Task: estimate the GGA-PBEsol result for Ni<sub>2</sub>RuSc<sub>4</sub>Zn [R-3m].
Answer: elastic stiffness coefficient c<sub>44</sub> 53.46 GPa, ν<sub>VRH</sub> 0.301, polycrystalline longitudinal sound velocity 5.565 km/s, v<sub>t</sub> (polycrystal) 2.969 km/s and θ<sub>D</sub>^el 391.1 K

Task: estimate the HSE result for Si<sub>2</sub>Sn<sub>3</sub>Y<sub>2</sub> [C2/m].
Answer: average DOS within approximately ±0.2 eV of the Fermi level 0.403 states/eV per atom, polycrystalline shear modulus in the Voigt-Reuss-Hill approximation 22.16 GPa, VRH Young's modulus 59.32 GPa, ν<sub>VRH</sub> 0.338, polycrystalline longitudinal sound velocity 3.893 km/s and v<sub>t</sub> (polycrystal) 1.924 km/s

Q: What does GGA-PBEsol give for Ca5PdAu4 [P4/mmm]?
A: The ΔE<sub>f</sub> is -0.7 eV/atom.

Task: estimate the WC result for LaPd<sub>6</sub>Zr [P4/mmm] (-0.75% axial strain in the [100] direction).
Answer: average DOS within approximately ±0.2 eV of the Fermi level 0.179 states/eV per atom

Q: What does HSE give for Cu<sub>2</sub>Se<sub>3</sub>Si [Cmc2<sub>1</sub>]?
A: The volume per atom is 21 Å³ per atom.

Q: What does r2SCAN+rVV10 give for Cl<sub>6</sub>GePb<sub>2</sub> [R-3m]?
A: The effective mass of electrons is 0.72 m_e.

Task: estimate the r2SCAN+rVV10 result for Co<sub>2</sub>Pt<sub>2</sub>Rh<sub>3</sub> [C2/m] (remark: doubtful: it includes the strain energy of another functional's geometry).
Answer: ΔE<sub>f</sub> 0.0 eV/atom

Task: estimate the GGA-PBEsol result for MoCr3Al2C2 [P3m1].
Answer: volume per atom 11 Å³ per atom

Q: What does PET-MAD-S 1.6 (machine-learned potential) give for Pb<sub>3</sub>S<sub>4</sub>Zn [P4/mmm]?
A: The polycrystalline shear modulus in the Voigt-Reuss-Hill approximation is 23.43 GPa, the VRH Young's modulus is 61.13 GPa, the elastic stiffness coefficient c<sub>11</sub> is 87.96 GPa, the elastic stiffness coefficient c<sub>12</sub> is 52.28 GPa, the elastic stiffness coefficient c<sub>13</sub> is 20.86 GPa and the elastic stiffness coefficient c<sub>33</sub> is 105.6 GPa.

Task: estimate the r2SCAN+D3(BJ) result for C<sub>7</sub>H<sub>3</sub>AtN<sub>4</sub> [P2<sub>1</sub>] (P = 1.5 GPa) (remark: doubtful).
Answer: effective mass of electrons 6.25 m_e

Q: What does HSE give for ordered Zn<sub>2</sub>Si<sub>0.5</sub>Ge<sub>0.5</sub>O<sub>4</sub> [C2/m]?
A: The mean distance between the silicon site and the 6 closest atoms is 1.830 Å.

As measured, unstrained CdCu2GeSe4 (α, stannite type, I-42m) has a band gap of 1.2 eV.
Task: estimate the r2SCAN0 result for tetragonal CdCu<sub>2</sub>GeSe<sub>4</sub> (+2.4% axial strain in the [110] direction).
Answer: computed band gap 1.6 eV